Computed values

1. VWTa2Ge2Si6 (I4mm): DFT (LDA) (remark: doubtful: it includes the strain energy of another functional's geometry) mixing energy relative to WTaGeSi3 and VTaGeSi3 in the P4mm structure -6.356 meV per atom